{"formula": "tetragonal Cr2NiPt5 intermetallic", "sg": "I4/mmm, tetragonal", "xc": "PBEsol", "total magnetic moment per atom [μB per atom]": 0.6}
{"formula": "trigonal InBNP", "sg": "P3m1, trigonal", "xc": "PBEsol0", "average volume per atom [A^3/atom]": 13}
{"formula": "Ag4SiGeSe6", "sg": "Cm", "xc": "PBEsol", "remark": "without LO-TO splitting", "highest-frequency Γ mode without LO–TO splitting [cm⁻¹]": 418}
{"formula": "monoclinic barium oxide BaO4", "sg": "P2/m, monoclinic", "case": "using the CaO4 cell parameters", "xc": "rVV10", "N(E) within ~0.2 eV of E_F [states/eV per atom]": 0.918}
{"formula": "CuYTe2", "sg": "I-42d", "xc": "PBEsol", "average volume per atom [A^3/atom]": 32}
{"formula": "trigonal AgGaS2 (silver gallium sulfide)", "sg": "P3m1, trigonal", "experiment": "AgGaS2 (I-42d): formation enthalpy = -302.8 kJ/mol (298 K, EMF)", "xc": "PBEsol", "formation energy [eV per atom]": -0.4}
{"formula": "Ti2MoIr", "sg": "Fm-3m", "xc": "r2SCAN", "remark": "without LO-TO splitting", "highest-frequency Γ mode without LO–TO splitting [cm⁻¹]": 280}
{"formula": "orthorhombic LaScNiCu intermetallic", "sg": "Amm2, orthorhombic", "xc": "PBEsol", "lowest zone-center optical phonon frequency (negative if imaginary) [cm⁻¹]": 100.3, "electron-phonon coupling constant λ": 0.524, "300 K electron mean free path [nm]": 2.997}
{"formula": "cubic Pb4GeSn3", "sg": "P-43m, cubic", "xc": "PBEsol", "remark": "without LO-TO splitting", "highest-frequency Γ mode without LO–TO splitting [cm⁻¹]": 168}
{"formula": "cubic gold tantalum selenide Au3TaSe4", "sg": "P-43m, cubic", "xc": "HSE06", "bulk elastic modulus [GPa]": 31}
{"formula": "orthorhombic Ca2AuBi intermetallic", "sg": "Immm, orthorhombic", "xc": "optB88-vdW", "average volume per atom [A^3/atom]": 27}
{"formula": "monoclinic Na2In2OSe3", "sg": "C2, monoclinic", "xc": "r2SCAN", "density ρ [g/cm³]": 4.276, "⟨d_NN⟩ [Å]": 2.337, "a-axis length [Å]": 11.43, "b-axis lattice constant [Å]": 6.493, "cell length c [Å]": 6.315, "conventional-cell β [degrees]": 118.8}
{"formula": "orthorhombic tantalum zirconium titanium nitride TaZr2TiN4", "sg": "Pmm2, orthorhombic", "case": "using the HfZr2TiN4 cell parameters", "xc": "r2SCAN", "N(E) within ~0.2 eV of E_F [states/eV per atom]": 0.380}
{"formula": "tetragonal MgCdSi2P4", "sg": "I-4, tetragonal", "case": "+2.4% biaxial strain in (001), no Poisson relaxation", "xc": "r2SCAN", "strain energy [meV/atom]": 13.18, "average of the two in-plane principal stresses (tension taken as positive) [GPa]": 3.969}
{"formula": "Ni2CuIn", "sg": "P4/mmm", "case": "on the lattice of Pd2CuIn", "xc": "r2SCAN", "⟨d_NN⟩ [Å]": 2.751, "average Ni-site bond length (12 nearest neighbors) [Å]": 2.792}
{"formula": "CdInAsS", "sg": "R3m", "case": "+1.5% uniaxial strain along [0001]", "xc": "r2SCAN-L", "strain energy [meV/atom]": 1.221, "longitudinal stress in uniaxial tension (+) or compression (−) [GPa]": 1.236}
{"formula": "trigonal strontium rhodium phosphide SrRh2P2", "sg": "P3221, trigonal", "xc": "SevenNet-l3i5 (machine-learned potential)", "average volume per atom [A^3/atom]": 19}
{"formula": "tetragonal lanthanum rhodium germanide LaRh2Ge2", "sg": "I4/mmm, tetragonal", "xc": "LDA (VWN)", "N(E) within ~0.2 eV of E_F [states/eV per atom]": 0.546}
{"formula": "tetragonal aluminum indium oxide AlInO2", "sg": "I4mm, tetragonal", "case": "+2% uniaxial deformation along [110], cell otherwise fixed", "xc": "r2SCAN", "lowest zone-center optical phonon frequency (negative if imaginary) [cm⁻¹]": 201.6, "direction-averaged optical dielectric constant": 4.453, "orientationally averaged refractive index in the long-wavelength limit": 2.110}
{"formula": "cubic TaNi5 intermetallic", "sg": "F-43m, cubic", "case": "-2.4% uniaxial strain parallel to [111]", "xc": "r2SCAN", "a-axis length [Å]": 6.497, "density ρ [g/cm³]": 11.50, "⟨d_NN⟩ [Å]": 2.396, "smallest first-neighbour distance of tantalum [Å]": 2.671, "first-shell Ta bond distance (max.) [Å]": 2.836, "average transverse strain [%]": 0.713}
{"formula": "monoclinic copper bismuth telluride Cu3BiTe4", "sg": "C2/m, monoclinic", "xc": "HSE06", "N(E) within ~0.2 eV of E_F [states/eV per atom]": 0.309}
{"formula": "orthorhombic Cd3S2Se", "sg": "Immm, orthorhombic", "xc": "r2SCAN", "formation energy [eV per atom]": -0.7}
{"formula": "MgSc2SeS2Te", "sg": "P1", "xc": "PBEsol", "lowest zone-center optical phonon frequency (negative if imaginary) [cm⁻¹]": 53.81, "direction-averaged optical dielectric constant": 5.755, "orientationally averaged refractive index in the long-wavelength limit": 2.399}
{"formula": "Ti2ZnN", "sg": "P63/mmc", "xc": "r2SCAN", "remark": "without LO-TO splitting", "highest-frequency Γ mode without LO–TO splitting [cm⁻¹]": 614}
{"formula": "orthorhombic potassium lithium antimonide KLi2Sb", "sg": "Pmmn, orthorhombic", "case": "using the KLi2As cell parameters", "xc": "HSE06", "computed band-gap energy [eV]": 1.5}
{"formula": "hexagonal scandium rhodium germanide ScRhGe", "sg": "P-62m, hexagonal", "xc": "PBEsol", "formation energy [eV per atom]": -1.0}
{"formula": "monoclinic Li4Sr3SnSiN6", "sg": "Cm, monoclinic", "xc": "r2SCAN+rVV10", "computed E_g^dir [eV]": 2.650}
{"formula": "orthorhombic ScSi2 (scandium disilicide)", "sg": "Cmcm, orthorhombic", "xc": "HSE06", "lowest zone-center optical phonon frequency (negative if imaginary) [cm⁻¹]": 159.5}
{"formula": "hexagonal tantalum titanium vanadium nitride Ta2Ti2VN5", "sg": "P-6m2, hexagonal", "xc": "PBEsol", "N(E) within ~0.2 eV of E_F [states/eV per atom]": 0.518, "polycrystalline shear modulus in the Voigt-Reuss-Hill approximation [GPa]": 209.9, "Young's modulus E in the Hill approximation [GPa]": 516.6, "single-crystal elastic constant C11 [GPa]": 591.5, "single-crystal elastic constant C12 [GPa]": 190.0, "single-crystal elastic constant C13 [GPa]": 124.2}
{"formula": "Be2Sn2PAs3", "sg": "C2", "xc": "PBEsol", "formation energy [eV per atom]": -0.2}
{"formula": "monoclinic Si7C", "sg": "Cm, monoclinic", "xc": "LDA", "formation energy [eV per atom]": 0.2}
{"formula": "CrCo2In", "sg": "Fm-3m", "xc": "PBEsol", "N(E) within ~0.2 eV of E_F [states/eV per atom]": 1.133, "average electron speed at the Fermi level [10⁵ m/s]": 1.356, "spin polarization near the Fermi level [%]": 82.96, "maximum site-projected spin moment [Bohr magnetons]": 1.735}